Simulation summary

r2SCAN + harmonic transition-state theory gives a Si₂Ge≡Ge• centre near the SiO2/relaxed Si0.5Ge0.5(001) interface (0.5 Å into the Si0.5Ge0.5 from interface 2, total charge 0, reaction: Ge• + H2 → Ge-H + H) (remark: one path at one site in one model; the released atom ends up bonded, not free; only H's modes are counted, with one too many at the saddle; no tunnelling; the same calculation in HSE06 missed its lab check) a kinetic isotope effect on the reverse rate, hydrogen over deuterium (at 125 °C) of 2.1 and a kinetic isotope effect on the reverse rate, hydrogen over deuterium (at 400 °C) of 1.4.

r2SCAN+rVV10 predicts that one Xe atom on free-standing monolayer h-BN with a four-atom hole (one N and its three neighbours) whose 6 rim atoms are replaced by O (at the transition state for passing through) (remark: within the noise) has an imaginary wavenumber along the path with the sheet held still of 65 cm-1.

HISS predicts that a vacancy of Zr in monoclinic ZrO2 (space group P21/c) (net spin 0 μB at charge -2 and 1 μB at charge -3, in a metastable form at charge -2) (remark: one charge is never the lowest (negative U); a lower electronic state was found; one vibration describes it poorly; the host also self-traps holes; from an extrapolated curve; such barriers missed their lab check, and real ones can be far lower) has a Marcus capture barrier (hole capture at charge -3) of 0.17 eV.

HSE06 ΔSCF on r2SCAN geometries predicts that a substitutional Al dopant adjacent to a substitutional S dopant (Al_Si–S_Si) in Si (charge +1, atom: Al with 3 Si at 2.41 to 2.42 Å and 1 S at 2.49 Å, part of the defect) (remark: such values missed their lab check, which had only other elements; one k-point can split like atoms by about 0.3 eV) has a core-level Al 2p binding-energy shift (relative to Al on Si's site at charge -1) of 1.65 eV.

HSE06 gives oxygen vacancy defect in a monoclinic-phase ZrO2(010) capacitor with top and bottom TiN(001) electrodes and 5.5 more oxygen atoms per nm² (4.4 Å from the electrode's outer plane at interface 1, in the monoclinic ZrO2, at a site bonded to 4 Zr, 9.2×10¹³ per cm²) (remark: one site in one model; only metastable here; not checked against measurements) a formation energy at the electrode's Fermi level (against O2 molecules) of 6.17 eV, a scavenging energy to move this site's O into the electrode (negative if favourable) (on an inner site of the electrode's N, which is pushed towards the interface or into it) of 5.25 eV, a scavenging energy to move this site's O into the electrode (negative if favourable) (in a vacancy of N that the electrode already has) of 1.72 eV and an energy to move this site's O to the nearer interface (negative if favourable) of 4.24 eV.

HISS predicts that the N_O defect in a-In-Ga-Zn-O with a cation ratio of In:Ga:Zn = 4:1:1 (at an O site originally bonded to Ga at 2.00 Å, Zn at 2.07 Å, In at 2.27 Å, In at 2.30 Å, Fermi level at the conduction band minimum, against ½N2 and ½O2) (remark: a learned potential made the glass; not checked against measurements, and a related check on crystals missed; one site in one model) has a formation energy (charge +1) of 5.42 eV and a formation energy (charge -1) of 4.26 eV.

rev-vdW-DF2 predicts that W on Mo's site beside O on S's site in free-standing monolayer 2H-MoS2 (remark: not checked against measurements) has a formation energy when neutral (from bcc W, O2 gas, bcc Mo and α-S) of -1.26 eV.

ωB97M-V with measured sublimation enthalpies predicts that the reaction Mo((CH3)3CN)2(N(CH3)2)2(g) + 6 H2(g) → Mo(s) + 2 CH3NCH2(g) + N2(g) + 8 CH4(g) (remark: this method missed its lab check) has a reaction enthalpy at 298 K of -4.41 eV.

HSE06 on r2SCAN geometries predicts that the C primary knock-on atom (PKA) in SiC (space group No. 186) (4H polytype, on one of the polytype's inequivalent sites, bonded to 4 Si, 192-atom cell at 0 K, kicked about 3° off the line of one of its bonds, towards that neighbour, 3° from pointing at a bonded neighbour, 68° from the c axis, on a line that passes 0.1 Å from the Si atom 1.9 Å ahead, one trajectory after a recoil of 42.8 eV) (remark: not checked against measurements) has an energy stored in the relaxed damage of 16.03 eV.

RPBE//rev-vdW-DF2 gives CH2NC adsorbed on Mo/N-terminated β-Mo2N(001) (remark: the same calculation in rev-vdW-DF2 missed its lab check; the program warned about an electronic state) a formation energy (against CH4(g), NH3(g) and H2(g)) of 3.10 eV.

PBEsol ΔSCF on r2SCAN+rVV10 geometries predicts that a surface Pt atom (bonded to 9 Pt, and to Mo of the adsorbate; level with the adsorbate-free surface's top heavy atom; one of 2 alike) beside the adsorbed product of the step MoO2Cl* → MoO2* + Cl* (earlier: MoO2Cl2 dissociates at its bond to Cl) on clean Pt(111) surface (coverage 0.94 per nm²) (remark: its lab check passed, but had no case like this; the program warned about the relaxation's electronic state; the product may have lower forms) has a core-level Pt 4f7/2 binding energy (from the Fermi level, calibrated to one measured line) of 70.67 eV and a core-level Pt 4f7/2 binding-energy shift (relative to the substrate's own line) of -0.39 eV.

HSE06 + Boltzmann transport with a constant mean free path predicts that C15 HfNi2 (space group Fd-3m) (r2SCAN structure) (remark: not checked against measurements) has a transverse orbital magnetoresistance Δρ/ρ (averaged over three axes, with field times mean free path at 100 T nm) of 1.6 %, a transverse orbital magnetoresistance Δρ/ρ (averaged over three axes, with field times mean free path at 1000 T nm) of 57 %, a longitudinal orbital magnetoresistance Δρ/ρ (averaged over three axes, with field times mean free path at 100 T nm) of 0.45 % and a longitudinal orbital magnetoresistance Δρ/ρ (averaged over three axes, with field times mean free path at 1000 T nm) of 5.9 %.

r2SCAN gives an added hydrogen atom in amorphous WN (in one cell, at the highest saddle of the easiest endless path, with nearby atoms N 1.27, N 1.33, W 2.01, W 2.25, W 2.52 Å away) (remark: a learned potential made the glass) a Bader charge of H of 0.43 e, a rough partial volume of H of 2.0 Å³ and a largest displacement of a host atom (one of W) of 0.21 Å.

PBEsol predicts that Sn solute substituting for Rh at the 60° dislocation with Burgers vector 1/2⟨110⟩ in Rh (space group No. 225) (Burgers vector 1/2⟨110⟩, line along ⟨110⟩, glide plane (111), one defect per 8.0 Å of line) (remark: the same calculation in r2SCAN missed its lab check in other metals) has a binding energy to the dislocation (positive if they attract) of 0.66 eV.

rev-vdW-DF2 predicts that the reaction ScBr* → Sc* + Br* on Al/Sc-terminated Al3Sc(111) precovered with 12.1 N per nm² (1.16 nm² cell) (remark: this method puts whole depositions too far uphill; the surface itself rearranges; the layer rearranges into a higher form than its reference, and a lower one may exist; the layer rearranges into a lower form than its reference; an adsorbed state may be short-lived; the layer has a lower arrangement that the search missed; may include a further rebuilding of the surface) has a reaction energy (each species adsorbed separately) of 0.29 eV.

rev-vdW-DF2 predicts that Al(N(CH3)2)3 adsorbed on Al-terminated γ-TiAl(110) has a zero-point energy change on adsorption of 0.05 eV, a net Bader charge on the adsorbate of -0.95 e, a work function change on adsorption (one adsorbate per 1.83 nm²) of -0.44 eV and a highest harmonic wavenumber of the adsorbate of 3008 cm-1.